First-principles data

Within r²SCAN, hexagonal UNiZn in P-62m is found to have an occupation n_3d per Zn atom of 9.9 and a normalized first moment of the occupied Zn 3d projected density of states about EF of -7.23 eV.
monoclinic Hf2ZrCo2Pd2As4 in Pm was studied in r²SCAN, where its occupation n_5d per Hf atom equals 3.1, its normalized first moment of the occupied Hf 5d projected density of states about EF equals -3.09 eV, its occupation n_4d per Zr atom equals 3.1, its normalized first moment of the occupied Zr 4d projected density of states about EF equals -2.89 eV, its occupation n_3d per Co atom equals 7.9 and its normalized first moment of the occupied Co 3d projected density of states about EF equals -2.05 eV.
monoclinic RaLa3Sc4O11(OH) in Pm was studied in r²SCAN, where its occupation n_5d per La atom equals 1.2, its VBM-referenced center of mass of the occupied La 5d partial DOS equals -2.18 eV, its occupation n_4f per La atom equals 0.2, its VBM-referenced center of mass of the occupied La 4f partial DOS equals -1.36 eV, its occupation n_3d per Sc atom equals 1.2 and its VBM-referenced center of mass of the occupied Sc 3d partial DOS equals -2.20 eV.
Within r2SCAN+rVV10, orthorhombic K4VP2S9 in Pna2_1 is found to have an occupation n_3p per K atom of 6.0, a VBM-referenced center of mass of the occupied K 3p partial DOS of -13.07 eV, an occupation n_3d per V atom of 3.7, a VBM-referenced center of mass of the occupied V 3d partial DOS of -2.16 eV, an occupation n_3p per P atom of 2.8 and an occupation n_3p per S atom of 4.7.
Within r²SCAN, BaCu2S2 in I4/mmm is found to have an occupation n_5p per Ba atom of 6.0, a VBM-referenced center of mass of the occupied Ba 5p partial DOS of -13.62 eV, an occupation n_3d per Cu atom of 9.8, a VBM-referenced center of mass of the occupied Cu 3d partial DOS of -2.08 eV, an occupation n_3p per S atom of 5.2 and a VBM-referenced center of mass of the occupied S 3p partial DOS of -3.87 eV.
Within r²SCAN, orthorhombic La2Cu3Zn in Fmmm is found to have an occupation n_3d per Zn atom of 9.9 and a normalized first moment of the occupied Zn 3d projected density of states about EF of -7.53 eV.
Within r²SCAN, trigonal Co4Ni7Cu in P-3m1 is found to have an occupation n_3d per Co atom of 7.7, a normalized first moment of the occupied Co 3d projected density of states about EF of -2.98 eV, an occupation n_3d per Ni atom of 8.8, a normalized first moment of the occupied Ni 3d projected density of states about EF of -2.37 eV, an occupation n_3d per Cu atom of 9.8 and a normalized first moment of the occupied Cu 3d projected density of states about EF of -3.15 eV.
monoclinic Sc2Cr4Fe3C3 in C2/c was studied in r²SCAN, where its occupation n_3d per Sc atom equals 1.9, its normalized first moment of the occupied Sc 3d projected density of states about EF equals -2.51 eV, its occupation n_3d per Cr atom equals 5.1, its normalized first moment of the occupied Cr 3d projected density of states about EF equals -2.57 eV, its occupation n_3d per Fe atom equals 6.7 and its normalized first moment of the occupied Fe 3d projected density of states about EF equals -2.62 eV.
Within r²SCAN, orthorhombic Ca3C3Cl2 in Cmcm is found to have an occupation n_2p per C atom of 3.6, an occupation n_3p per Cl atom of 5.8 and a VBM-referenced center of mass of the occupied Cl 3p partial DOS of -4.92 eV.
Within r2SCAN+rVV10, monoclinic TlCdZnCl5 in C2/c is found to have an occupation n_6s per Tl atom of 2.0, a VBM-referenced center of mass of the occupied Tl 6s partial DOS of -2.52 eV, an occupation n_6p per Tl atom of 0.7, an occupation n_4d per Cd atom of 10, a VBM-referenced center of mass of the occupied Cd 4d partial DOS of -6.97 eV and an occupation n_3d per Zn atom of 10.
Within r2SCAN+rVV10, Ba5Mg2Sb5F in Cmcm is found to have an occupation n_5p per Ba atom of 6.0, a VBM-referenced center of mass of the occupied Ba 5p partial DOS of -13.53 eV, an occupation n_5s per Sb atom of 1.8, a VBM-referenced center of mass of the occupied Sb 5s partial DOS of -8.46 eV, an occupation n_5p per Sb atom of 4.6 and a VBM-referenced center of mass of the occupied Sb 5p partial DOS of -1.58 eV.
Within r²SCAN, orthorhombic NaSi3As3 in Pbam is found to have an occupation n_3p per Si atom of 2.6, an occupation n_4s per As atom of 1.6, a VBM-referenced center of mass of the occupied As 4s partial DOS of -10.21 eV, an occupation n_4p per As atom of 3.7 and a VBM-referenced center of mass of the occupied As 4p partial DOS of -2.56 eV.